Within r2SCAN+rVV10//rev-vdW-DF2, the reaction Ru(EtCp)2* + H* → Ru(EtCp)* + EtCpH* on Ru(10-11) (EtCpH: 1-ethylcyclopentadiene) (remark: the same calculation in rev-vdW-DF2 missed its lab check; the path may rise further; only an estimate, as no saddle converged) is found to have an E_act vs. separately adsorbed reactants of 1.65 eV.